Computed values

hexagonal graphite (carbon), Cl_C center (site 2 of 2), dopant: Cl, 1.56% / HSE06 hybrid DFT / computed E_gap (HOMO-LUMO): 0.000 eV
monoclinic SrBi₂O₄ in No. 12, Re_Bi center (site 1 of 2), substituted fraction x = 1/8 / ωB97X / computed E_gap (HOMO-LUMO): 5.746 eV
rhombohedral AgInSe₂ (silver indium diselenide) in No. 166, Tl_In center, substituted fraction x = 1/7 / HSE06 hybrid DFT / computed E_gap (HOMO-LUMO): 0.151 eV
WGa4 in Im-3m, neutral Ga vacancy, 40-atom cell / B3LYP (remark: doubtful: the moment doesn't fit the electron count, so bands are partly filled on this k-mesh) / computed E_gap (HOMO-LUMO): 0.000 eV / cell spin magnetic moment: 0.750 μB / largest single-site spin moment (m_max): 0.086 μB
monoclinic Ga₆As₅Sb in No. 6, V_Ga⁰ center (site 6 of 6), cell size N_atoms = 48 / SOGGA / computed E_gap (HOMO-LUMO): 0.000 eV
6H-silicon carbide in No. 186, S_C center (site 1 of 3), substituted fraction x = 1/24 / HSE06 hybrid DFT / computed E_gap (HOMO-LUMO): 0.779 eV
Ga3AlNP3 in P3m1, In substituting for Ga (next to 1 N), 1 in 12 / r2SCAN meta-GGA / computed E_gap (HOMO-LUMO): 0.000 eV
hexagonal tungsten disilicide in No. 180, Y_W center, substituted fraction x = 1/9 / HSE06 hybrid DFT / computed E_gap (HOMO-LUMO): 0.000 eV
monoclinic ordered Sn₀.₂₅Ge₀.₇₅ in No. 12, Sn_Ge⁰ center (site 6 of 6), cell size N_atoms = 32 / r2SCANh / computed E_gap (HOMO-LUMO): 0.138 eV
rock-salt tin(II) telluride / WC / computed E_gap (HOMO-LUMO): 0.038 eV
alpha-copper(II) orthovanadate in No. 2, Mo_V center, substituted fraction x = 1/4 / PBEsol0 / computed E_gap (HOMO-LUMO): 1.142 eV / cell spin magnetic moment: 5 μB / largest single-site spin moment (m_max): 0.765 μB
monoclinic ordered In₀.₈₇₅Ga₀.₁₂₅As₀.₁₂₅Sb₀.₈₇₅ in No. 8 / HSE06 hybrid DFT / computed E_gap (HOMO-LUMO): 0.046 eV
monoclinic Ga₆AlAs₄Sb₃ in No. 8, V_Sb⁰ center (site 3 of 3), cell size N_atoms = 42 / HSE06 hybrid DFT / computed E_gap (HOMO-LUMO): 0.000 eV / largest single-site spin moment (m_max): 0.088 μB
Cs3FeBr5 in I4/mcm, Bi substituting for Fe, 1 in 4 / B1WC / computed E_gap (HOMO-LUMO): 1.864 eV / cell spin magnetic moment: 13 μB / largest single-site spin moment (m_max): 3.541 μB
monoclinic Mn₂SnS₆ in No. 12, Mnᵢ⁰ center, cell size N_atoms = 27 / DFT-LDA / computed E_gap (HOMO-LUMO): 0.000 eV
orthorhombic cadmium orthostannate, P_O center (5-fold site), substituted fraction x = 1/16 / optPBE-vdW / computed E_gap (HOMO-LUMO): 0.000 eV
GaAlP2 in P3m1, Pb substituting for Al (site 3 of 4), 1 in 16 / HSE06 hybrid DFT / computed E_gap (HOMO-LUMO): 0.000 eV
monoclinic ordered WS₀.₂₅Te₁.₇₅ in No. 6, V_W⁰ center (site 3 of 4), cell size N_atoms = 24 / rVV10 / computed E_gap (HOMO-LUMO): 0.000 eV
gamma-indium monoselenide in No. 160, Li_In center (site 1 of 2), dopant: Li, 7.14% / PBEsol+D3 / computed E_gap (HOMO-LUMO): 0.000 eV
kesterite CZTSe, S_Se center, substituted fraction x = 1/20 / DFT (PBEsol) / computed E_gap (HOMO-LUMO): 0.000 eV
rock-salt CdS in Fm-3m, Ru substituting for Cd, 1 in 27 / r2SCAN meta-GGA / computed E_gap (HOMO-LUMO): 0.000 eV
cubic Ta₃Al₂C in No. 213, Ge_C center, substituted fraction x = 1/4 / SCAN / computed E_gap (HOMO-LUMO): 0.000 eV
tetragonal CuAsO₄ in No. 82, Hᵢ⁰ center, cell size N_atoms = 24 / DFT (PBEsol) / computed E_gap (HOMO-LUMO): 0.033 eV
orthorhombic Ti₂NbVO₈ in No. 71 / HSE06 hybrid DFT / computed E_gap (HOMO-LUMO): 2.097 eV / largest single-site spin moment (m_max): 1.620 μB
orthorhombic ordered Cd₀.₅Hg₀.₅Se₀.₂₅Te₀.₇₅ in No. 38 / PBEsol+D3 / computed E_gap (HOMO-LUMO): 0.000 eV
cubic CaPd₃S₄ in No. 223 / SOGGA / computed E_gap (HOMO-LUMO): 0.000 eV
Bi2O2Se in I4/mmm, Cr substituting for Bi, 1 in 10 / HSE06 hybrid DFT / computed E_gap (HOMO-LUMO): 0.759 eV / cell spin magnetic moment: 3 μB / largest single-site spin moment (m_max): 2.892 μB
In2Ga2SeTe3 in P3m1, neutral Se vacancy, 32-atom cell / rev-vdW-DF2 / computed E_gap (HOMO-LUMO): 0.067 eV
LaBiAl2O6 in Imm2, Si substituting for Bi, 1 in 4 / DD-RSH-CAM / computed E_gap (HOMO-LUMO): 2.893 eV / cell spin magnetic moment: 1 μB
triclinic HfSnSSe₃ in No. 1, Br_Se center (site 2 of 3), substituted fraction x = 1/18 / optB88-vdW / computed E_gap (HOMO-LUMO): 0.000 eV
MoO3-II in P21/m, Gd substituting for Mo, 1 in 8 / HSE06 hybrid DFT / computed E_gap (HOMO-LUMO): 2.338 eV / cell spin magnetic moment: 4 μB / largest single-site spin moment (m_max): 6.929 μB
Ga7AlAsSb7 in R3m / r2SCAN meta-GGA / computed E_gap (HOMO-LUMO): 0.000 eV